Simulation summary

When Nb impurity at the Σ5 (210)[001] symmetric tilt grain boundary in face-centered cubic Ir (one segregated atom for every 0.83 nm² of boundary) is calculated with r²SCAN (remark: not checked against measurements; the fracture surfaces are metastable), the E<sub>seg</sub>^FS (substitutional site in bulk Ir → as-cleaved surface site, negative = bound) is 0.00 eV.